Relaxed structures from a DFT study of interstitial Ni at the threading screw (c-type) dislocation in AlN (P63mc)

They can include metastable forms and reference structures, such as a clean host or a free molecule. Learned potentials proposed many of the starting structures, and made any amorphous part.

The defect in the perfect supercell (Al336N336Ni, charge -2), relaxed in r2SCAN:
673
Lattice="17.088 -18.8346 0 20.1949 18.8346 0 0 0 9.9566" pbc="T T T"
Al 35.849 -0.91 0.006
Al 1.362 -0.817 0.018
Al 16.902 -17.669 0.255
N 15.511 -14.328 1.867
N 18.65 -14.314 1.882
N 21.771 -14.333 1.865
N 10.862 -11.652 1.884
N 13.964 -11.642 1.879
N 17.085 -11.643 1.867
N 20.212 -11.636 1.876
N 23.317 -11.645 1.88
N 9.314 -8.966 1.887
N 12.419 -8.959 1.884
N 15.529 -8.959 1.881
N 18.643 -8.958 1.881
N 21.758 -8.954 1.884
N 24.863 -8.961 1.886
N 7.765 -6.28 1.887
N 10.87 -6.274 1.887
N 13.977 -6.273 1.886
N 17.086 -6.273 1.885
N 20.196 -6.272 1.886
N 23.305 -6.271 1.888
N 26.41 -6.275 1.889
N 29.513 -6.283 1.89
N 6.215 -3.594 1.885
N 9.32 -3.587 1.886
N 12.426 -3.586 1.887
N 15.533 -3.586 1.888
N 18.64 -3.585 1.889
N 21.747 -3.585 1.889
N 24.854 -3.585 1.89
N 27.958 -3.589 1.891
N 31.06 -3.597 1.892
N 4.675 -0.905 1.87
N 7.774 -0.895 1.883
N 10.877 -0.896 1.886
N 13.982 -0.897 1.889
N 17.087 -0.898 1.89
N 20.193 -0.898 1.891
N 23.298 -0.897 1.891
N 26.401 -0.897 1.891
N 29.502 -0.899 1.89
N 32.597 -0.907 1.889
N 35.669 -0.95 1.95
N 3.124 1.79 1.879
N 6.239 1.804 1.88
N 9.335 1.798 1.885
N 12.435 1.793 1.888
N 15.537 1.791 1.89
N 18.64 1.79 1.891
N 21.744 1.791 1.891
N 24.847 1.792 1.891
N 27.946 1.794 1.89
N 31.039 1.798 1.889
N 34.134 1.791 1.883
N 7.784 4.494 1.881
N 10.884 4.487 1.887
N 13.985 4.481 1.889
N 17.088 4.478 1.891
N 20.193 4.478 1.891
N 23.297 4.479 1.891
N 26.4 4.483 1.889
N 29.501 4.489 1.887
N 32.602 4.494 1.878
N 9.331 7.181 1.885
N 12.432 7.173 1.889
N 15.535 7.167 1.89
N 18.64 7.164 1.89
N 21.746 7.165 1.89
N 24.851 7.169 1.889
N 27.955 7.175 1.888
N 17.084 9.85 1.889
N 20.192 9.848 1.888
N 10.878 9.867 1.889
N 13.98 9.857 1.889
N 23.3 9.852 1.888
N 26.406 9.86 1.888
N 15.527 12.538 1.889
N 18.635 12.529 1.886
N 21.747 12.531 1.885
N 24.857 12.54 1.885
N 17.069 15.213 1.886
N 20.187 15.215 1.873
N 23.31 15.213 1.879
N 1.586 -0.958 1.958
N 17.004 -17.038 2.052
Al 17.075 -15.231 2.442
Al 20.197 -15.242 2.434
Al 1.531 0.866 2.446
Al 13.974 -15.25 2.455
Al 12.422 -12.554 2.47
Al 15.528 -12.547 2.454
Al 18.646 -12.534 2.462
Al 21.755 -12.549 2.464
Al 10.869 -9.862 2.474
Al 13.975 -9.859 2.471
Al 17.086 -9.862 2.466
Al 20.2 -9.855 2.471
Al 23.306 -9.859 2.473
Al 26.412 -9.863 2.477
Al 9.315 -7.173 2.476
Al 12.422 -7.171 2.475
Al 15.531 -7.173 2.474
Al 18.64 -7.173 2.474
Al 21.751 -7.168 2.476
Al 24.858 -7.171 2.478
Al 27.963 -7.175 2.479
Al 4.658 -4.494 2.473
Al 7.761 -4.483 2.475
Al 10.868 -4.482 2.476
Al 13.977 -4.483 2.477
Al 17.085 -4.484 2.477
Al 20.194 -4.483 2.478
Al 23.302 -4.481 2.479
Al 26.409 -4.483 2.48
Al 29.514 -4.487 2.481
Al 3.128 -1.821 2.467
Al 6.21 -1.792 2.468
Al 9.316 -1.792 2.474
Al 12.424 -1.794 2.477
Al 15.532 -1.795 2.478
Al 18.639 -1.795 2.479
Al 21.747 -1.794 2.48
Al 24.854 -1.793 2.481
Al 27.959 -1.794 2.48
Al 31.061 -1.797 2.479
Al 34.141 -1.827 2.489
Al 4.672 0.886 2.455
Al 7.773 0.898 2.474
Al 10.877 0.896 2.477
Al 13.981 0.895 2.479
Al 17.087 0.894 2.48
Al 20.193 0.895 2.481
Al 23.299 0.895 2.481
Al 26.403 0.896 2.481
Al 29.504 0.895 2.48
Al 32.599 0.888 2.471
Al 35.659 0.851 2.535
Al 6.22 3.592 2.465
Al 9.325 3.589 2.474
Al 12.429 3.586 2.478
Al 15.534 3.584 2.48
Al 18.64 3.584 2.481
Al 21.747 3.585 2.481
Al 24.852 3.586 2.48
Al 27.958 3.587 2.478
Al 31.062 3.589 2.474
Al 7.773 6.282 2.472
Al 10.877 6.278 2.477
Al 13.981 6.275 2.479
Al 17.087 6.273 2.48
Al 20.194 6.273 2.48
Al 23.3 6.275 2.48
Al 26.406 6.277 2.479
Al 29.511 6.279 2.476
Al 12.428 8.966 2.479
Al 15.533 8.962 2.48
Al 18.64 8.962 2.479
Al 21.747 8.963 2.478
Al 24.854 8.965 2.478
Al 27.959 8.969 2.477
Al 17.085 11.649 2.478
Al 13.979 11.653 2.48
Al 20.193 11.65 2.475
Al 23.301 11.653 2.476
Al 26.406 11.656 2.476
Al 15.528 14.335 2.479
Al 18.634 14.338 2.466
Al 21.749 14.343 2.463
Al 20.184 17.034 2.465
N 20.209 -15.224 4.322
N 4.687 0.887 4.345
N 13.963 -15.241 4.35
N 17.084 -15.209 4.351
N 12.419 -12.549 4.369
N 15.527 -12.534 4.353
N 18.646 -12.521 4.352
N 21.758 -12.54 4.361
N 10.868 -9.86 4.374
N 13.975 -9.853 4.37
N 17.086 -9.852 4.367
N 23.307 -9.855 4.372
N 26.412 -9.862 4.376
N 20.2 -9.847 4.369
N 9.318 -7.173 4.376
N 12.423 -7.168 4.375
N 15.532 -7.167 4.373
N 18.641 -7.166 4.373
N 21.751 -7.164 4.375
N 24.856 -7.17 4.377
N 27.96 -7.176 4.379
N 4.665 -4.497 4.374
N 7.768 -4.486 4.375
N 10.872 -4.482 4.376
N 13.979 -4.481 4.376
N 17.086 -4.48 4.377
N 20.194 -4.48 4.377
N 23.301 -4.48 4.378
N 26.406 -4.483 4.38
N 29.508 -4.489 4.38
N 3.136 -1.818 4.368
N 6.221 -1.797 4.372
N 9.324 -1.794 4.375
N 12.429 -1.793 4.377
N 15.534 -1.793 4.378
N 18.64 -1.793 4.379
N 21.746 -1.793 4.38
N 24.85 -1.793 4.38
N 27.953 -1.796 4.38
N 31.053 -1.801 4.381
N 34.139 -1.822 4.389
N 1.566 0.893 4.352
N 7.781 0.897 4.372
N 10.881 0.896 4.376
N 13.984 0.895 4.378
N 17.088 0.895 4.379
N 20.192 0.895 4.38
N 23.296 0.895 4.38
N 26.399 0.895 4.38
N 29.498 0.894 4.379
N 32.593 0.888 4.371
N 35.676 0.876 4.403
N 6.225 3.594 4.363
N 9.329 3.59 4.373
N 12.432 3.586 4.377
N 15.536 3.584 4.379
N 18.64 3.583 4.38
N 21.745 3.583 4.38
N 24.85 3.585 4.38
N 27.953 3.587 4.378
N 31.056 3.59 4.373
N 7.775 6.285 4.371
N 10.878 6.278 4.376
N 13.982 6.273 4.379
N 17.087 6.271 4.38
N 20.193 6.271 4.38
N 23.299 6.272 4.379
N 26.405 6.275 4.378
N 29.509 6.28 4.375
N 12.427 8.965 4.378
N 15.531 8.959 4.379
N 18.639 8.958 4.378
N 21.747 8.959 4.378
N 24.854 8.962 4.377
N 27.959 8.968 4.377
N 13.975 11.65 4.379
N 17.08 11.643 4.377
N 20.192 11.644 4.374
N 23.303 11.646 4.375
N 26.409 11.653 4.376
N 15.521 14.333 4.38
N 18.624 14.327 4.363
N 21.754 14.332 4.361
N 20.176 17.013 4.363
Al 17.073 -17.038 4.889
Al 15.524 -14.342 4.932
Al 18.649 -14.335 4.917
Al 21.749 -14.345 4.944
Al 1.554 -0.917 4.905
Al 3.123 1.805 4.894
Al 20.19 15.227 4.938
Al 10.871 -11.657 4.962
Al 13.978 -11.655 4.956
Al 17.086 -11.657 4.954
Al 20.198 -11.651 4.954
Al 23.305 -11.655 4.958
Al 9.316 -8.967 4.965
Al 12.423 -8.965 4.963
Al 15.532 -8.967 4.96
Al 18.64 -8.966 4.959
Al 21.752 -8.963 4.962
Al 24.858 -8.965 4.965
Al 7.762 -6.276 4.965
Al 10.868 -6.275 4.965
Al 13.977 -6.277 4.964
Al 17.085 -6.277 4.964
Al 20.194 -6.276 4.965
Al 23.303 -6.274 4.966
Al 26.41 -6.276 4.968
Al 29.516 -6.279 4.969
Al 6.206 -3.585 4.963
Al 9.314 -3.586 4.965
Al 12.423 -3.587 4.966
Al 15.531 -3.588 4.966
Al 18.639 -3.588 4.967
Al 21.747 -3.587 4.968
Al 24.856 -3.586 4.969
Al 27.963 -3.588 4.97
Al 31.069 -3.59 4.97
Al 4.654 -0.897 4.968
Al 7.761 -0.896 4.963
Al 10.87 -0.897 4.966
Al 13.978 -0.898 4.967
Al 17.086 -0.899 4.968
Al 20.193 -0.898 4.969
Al 23.3 -0.898 4.97
Al 26.407 -0.897 4.97
Al 29.513 -0.899 4.971
Al 32.616 -0.902 4.978
Al 35.713 -0.921 4.959
Al 6.213 1.794 4.955
Al 9.322 1.794 4.963
Al 12.428 1.792 4.967
Al 15.534 1.791 4.969
Al 18.64 1.791 4.97
Al 21.746 1.792 4.97
Al 24.852 1.793 4.97
Al 27.956 1.793 4.969
Al 31.06 1.792 4.965
Al 34.149 1.798 4.961
Al 7.768 4.486 4.959
Al 10.875 4.484 4.965
Al 13.981 4.482 4.968
Al 17.087 4.481 4.969
Al 20.194 4.481 4.97
Al 23.3 4.482 4.97
Al 26.406 4.483 4.968
Al 29.512 4.485 4.965
Al 32.62 4.486 4.957
Al 9.323 7.177 4.964
Al 12.428 7.173 4.968
Al 15.534 7.17 4.969
Al 18.64 7.17 4.969
Al 21.747 7.171 4.969
Al 24.853 7.173 4.968
Al 27.96 7.175 4.966
Al 10.876 9.866 4.968
Al 13.98 9.862 4.969
Al 17.086 9.859 4.968
Al 20.194 9.86 4.967
Al 23.3 9.862 4.966
Al 26.406 9.865 4.967
Al 15.532 12.549 4.969
Al 18.638 12.548 4.963
Al 21.747 12.552 4.961
Al 24.852 12.555 4.966
Al 17.082 15.234 4.974
Al 23.3 15.245 4.969
N 17.064 -17.039 6.777
N 15.498 -14.327 6.814
N 18.669 -14.309 6.793
N 21.771 -14.328 6.838
N 1.54 -0.931 6.783
N 35.722 -0.913 6.843
N 3.166 1.831 6.756
N 34.134 1.813 6.838
N 20.188 15.191 6.818
N 10.863 -11.651 6.861
N 13.97 -11.645 6.853
N 17.085 -11.648 6.854
N 20.208 -11.637 6.85
N 23.316 -11.645 6.856
N 9.314 -8.965 6.864
N 12.42 -8.96 6.862
N 15.531 -8.96 6.859
N 18.642 -8.959 6.859
N 21.757 -8.955 6.86
N 24.863 -8.96 6.864
N 7.763 -6.277 6.865
N 10.869 -6.274 6.864
N 13.977 -6.273 6.864
N 17.086 -6.273 6.864
N 20.195 -6.272 6.864
N 23.305 -6.271 6.866
N 26.411 -6.275 6.867
N 29.515 -6.28 6.869
N 6.21 -3.588 6.862
N 9.318 -3.586 6.864
N 12.425 -3.586 6.866
N 15.533 -3.586 6.866
N 18.64 -3.585 6.867
N 21.747 -3.585 6.868
N 24.855 -3.585 6.869
N 27.96 -3.588 6.869
N 31.065 -3.592 6.869
N 4.652 -0.893 6.868
N 7.767 -0.896 6.863
N 10.875 -0.897 6.865
N 13.981 -0.898 6.867
N 17.087 -0.898 6.868
N 20.193 -0.898 6.869
N 23.299 -0.897 6.869
N 26.404 -0.898 6.87
N 29.509 -0.899 6.87
N 32.617 -0.899 6.878
N 6.232 1.8 6.851
N 9.333 1.797 6.861
N 12.434 1.793 6.866
N 15.536 1.791 6.868
N 18.64 1.79 6.869
N 21.744 1.791 6.869
N 24.848 1.792 6.869
N 27.949 1.794 6.867
N 31.048 1.797 6.863
N 7.783 4.493 6.857
N 10.883 4.487 6.864
N 13.985 4.481 6.867
N 17.088 4.479 6.869
N 20.193 4.478 6.869
N 23.297 4.48 6.869
N 26.401 4.483 6.867
N 29.502 4.488 6.864
N 32.602 4.496 6.856
N 9.33 7.181 6.863
N 12.432 7.174 6.867
N 15.535 7.167 6.868
N 18.64 7.165 6.868
N 21.746 7.165 6.868
N 24.851 7.169 6.867
N 27.955 7.176 6.866
N 20.193 9.849 6.865
N 10.878 9.867 6.867
N 13.981 9.86 6.868
N 17.084 9.851 6.867
N 23.301 9.853 6.865
N 26.405 9.863 6.866
N 15.53 12.545 6.868
N 18.635 12.531 6.861
N 21.748 12.533 6.858
N 24.853 12.549 6.864
N 17.084 15.232 6.871
N 23.296 15.239 6.865
Al 1.601 0.89 7.323
Al 13.976 -15.243 7.442
Al 17.086 -15.214 7.382
Al 20.194 -15.242 7.413
Al 12.423 -12.551 7.446
Al 15.53 -12.557 7.447
Al 18.649 -12.552 7.441
Al 21.754 -12.549 7.439
Al 13.976 -9.861 7.449
Al 17.086 -9.864 7.448
Al 20.199 -9.857 7.447
Al 7.768 0.9 7.449
Al 35.715 0.907 7.422
Al 6.217 3.591 7.439
Al 7.771 6.282 7.448
Al 21.743 14.34 7.448
Al 20.195 17.002 7.401
Al 10.869 -9.862 7.452
Al 23.306 -9.859 7.45
Al 26.412 -9.863 7.454
Al 9.314 -7.171 7.454
Al 12.422 -7.171 7.453
Al 15.531 -7.173 7.452
Al 18.64 -7.173 7.452
Al 21.751 -7.169 7.453
Al 24.858 -7.17 7.455
Al 27.964 -7.174 7.457
Al 4.648 -4.479 7.456
Al 7.756 -4.479 7.454
Al 10.866 -4.481 7.455
Al 13.976 -4.483 7.455
Al 17.085 -4.484 7.455
Al 20.194 -4.483 7.456
Al 23.303 -4.481 7.457
Al 26.411 -4.482 7.458
Al 29.519 -4.484 7.459
Al 3.069 -1.776 7.483
Al 6.196 -1.787 7.456
Al 9.312 -1.792 7.454
Al 12.423 -1.794 7.456
Al 15.531 -1.795 7.457
Al 18.639 -1.795 7.458
Al 21.747 -1.794 7.458
Al 24.855 -1.793 7.459
Al 27.964 -1.794 7.46
Al 31.075 -1.794 7.464
Al 34.194 -1.793 7.48
Al 4.65 0.909 7.451
Al 10.875 0.897 7.454
Al 13.981 0.895 7.457
Al 17.087 0.894 7.458
Al 20.193 0.895 7.459
Al 23.299 0.896 7.459
Al 26.405 0.896 7.458
Al 29.51 0.897 7.457
Al 32.616 0.9 7.461
Al 9.324 3.588 7.451
Al 12.429 3.586 7.455
Al 15.534 3.584 7.458
Al 18.64 3.584 7.459
Al 21.747 3.585 7.459
Al 24.853 3.586 7.458
Al 27.958 3.587 7.456
Al 31.064 3.588 7.451
Al 10.876 6.278 7.454
Al 13.981 6.275 7.457
Al 17.087 6.273 7.458
Al 20.194 6.274 7.458
Al 23.3 6.275 7.458
Al 26.407 6.277 7.456
Al 29.512 6.28 7.453
Al 12.428 8.968 7.457
Al 15.533 8.963 7.458
Al 18.64 8.962 7.456
Al 21.748 8.963 7.456
Al 24.854 8.966 7.456
Al 27.958 8.97 7.455
Al 13.981 11.657 7.458
Al 17.086 11.65 7.456
Al 20.194 11.651 7.452
Al 23.3 11.654 7.453
Al 26.403 11.661 7.455
Al 15.538 14.347 7.461
Al 18.642 14.336 7.452
N 1.96 0.763 9.126
Ni 18.209 -16.383 9.156
N 17.085 -14.913 9.234
N 20.182 16.863 9.247
N 13.949 -15.22 9.344
N 20.273 -15.185 9.316
N 12.408 -12.538 9.347
N 15.502 -12.499 9.342
N 18.685 -12.469 9.339
N 21.779 -12.518 9.34
N 13.968 -9.84 9.348
N 17.086 -9.842 9.345
N 20.211 -9.827 9.346
N 4.777 0.904 9.348
N 7.813 0.897 9.347
N 35.498 0.859 9.268
N 6.256 3.604 9.341
N 7.785 6.292 9.348
N 21.759 14.292 9.346
N 10.865 -9.856 9.352
N 26.415 -9.859 9.354
N 23.314 -9.846 9.35
N 9.316 -7.172 9.354
N 12.421 -7.164 9.353
N 15.531 -7.164 9.352
N 18.642 -7.162 9.352
N 21.754 -7.157 9.353
N 24.859 -7.166 9.355
N 27.962 -7.174 9.357
N 4.662 -4.499 9.352
N 7.766 -4.486 9.354
N 10.871 -4.481 9.354
N 13.979 -4.48 9.354
N 17.086 -4.479 9.355
N 20.194 -4.478 9.356
N 23.302 -4.477 9.357
N 26.407 -4.482 9.358
N 29.511 -4.488 9.358
N 3.078 -1.817 9.369
N 6.215 -1.799 9.351
N 9.323 -1.794 9.353
N 12.429 -1.793 9.355
N 15.534 -1.793 9.356
N 18.64 -1.792 9.357
N 21.746 -1.792 9.358
N 24.851 -1.793 9.358
N 27.956 -1.796 9.359
N 31.063 -1.8 9.36
N 34.184 -1.819 9.372
N 10.892 0.896 9.353
N 13.987 0.895 9.356
N 17.089 0.895 9.357
N 20.192 0.895 9.358
N 23.295 0.895 9.358
N 26.395 0.895 9.357
N 29.485 0.895 9.355
N 32.551 0.896 9.356
N 9.341 3.592 9.351
N 12.436 3.586 9.355
N 15.537 3.583 9.357
N 18.641 3.582 9.358
N 21.745 3.583 9.358
N 24.849 3.584 9.358
N 27.95 3.588 9.356
N 31.047 3.594 9.352
N 10.882 6.28 9.354
N 13.983 6.273 9.357
N 17.087 6.27 9.358
N 20.193 6.269 9.358
N 23.299 6.271 9.357
N 26.403 6.275 9.356
N 29.504 6.283 9.353
N 12.428 8.966 9.356
N 15.53 8.956 9.357
N 18.638 8.953 9.356
N 21.748 8.954 9.356
N 24.856 8.958 9.355
N 27.958 8.968 9.354
N 17.076 11.633 9.355
N 20.192 11.632 9.352
N 23.308 11.634 9.352
N 13.975 11.65 9.357
N 26.409 11.653 9.354
N 15.523 14.333 9.357
N 18.621 14.292 9.35
Al 15.522 -14.319 9.918
Al 18.672 -14.258 9.946
Al 21.791 -14.319 9.921
Al 10.864 -11.652 9.941
Al 17.087 -11.653 9.92
Al 13.964 -11.638 9.935
Al 20.225 -11.621 9.932
Al 23.32 -11.642 9.937
Al 9.314 -8.964 9.943
Al 12.418 -8.959 9.941
Al 15.53 -8.964 9.937
Al 18.643 -8.963 9.936
Al 21.759 -8.951 9.94
Al 24.863 -8.96 9.943
Al 7.76 -6.275 9.943
Al 10.867 -6.273 9.943
Al 13.976 -6.275 9.942
Al 17.085 -6.276 9.942
Al 20.195 -6.274 9.943
Al 23.306 -6.271 9.945
Al 26.412 -6.274 9.946
Al 29.518 -6.278 9.947
Al 6.2 -3.584 9.939
Al 9.312 -3.585 9.942
Al 12.422 -3.586 9.944
Al 15.531 -3.587 9.945
Al 18.639 -3.587 9.945
Al 21.748 -3.586 9.946
Al 24.857 -3.585 9.947
Al 27.965 -3.587 9.947
Al 31.074 -3.589 9.947
Al 4.62 -0.897 9.921
Al 7.757 -0.895 9.937
Al 10.87 -0.897 9.943
Al 13.979 -0.898 9.945
Al 17.086 -0.899 9.947
Al 20.193 -0.898 9.947
Al 23.301 -0.897 9.948
Al 26.408 -0.897 9.947
Al 29.519 -0.898 9.946
Al 32.646 -0.9 9.941
Al 3.229 1.797 9.936
Al 6.27 1.806 9.938
Al 9.34 1.796 9.942
Al 12.434 1.792 9.945
Al 15.536 1.791 9.947
Al 18.64 1.791 9.948
Al 21.745 1.791 9.948
Al 24.85 1.792 9.948
Al 27.949 1.794 9.947
Al 31.037 1.796 9.945
Al 34.107 1.808 9.928
Al 7.788 4.495 9.937
Al 10.883 4.486 9.943
Al 13.984 4.482 9.946
Al 17.088 4.48 9.948
Al 20.193 4.48 9.948
Al 23.299 4.481 9.948
Al 26.404 4.484 9.947
Al 29.506 4.488 9.943
Al 32.607 4.498 9.935
Al 9.33 7.181 9.942
Al 12.431 7.174 9.946
Al 15.534 7.169 9.947
Al 18.64 7.167 9.947
Al 21.747 7.168 9.947
Al 24.853 7.171 9.946
Al 27.957 7.177 9.944
Al 10.878 9.868 9.946
Al 13.981 9.862 9.947
Al 17.084 9.852 9.947
Al 20.193 9.852 9.945
Al 23.302 9.855 9.945
Al 26.405 9.865 9.944
Al 15.534 12.549 9.945
Al 18.634 12.527 9.944
Al 21.752 12.53 9.942
Al 24.85 12.554 9.941
Al 17.094 15.239 9.941
Al 20.195 15.178 9.922
Al 23.285 15.252 9.933
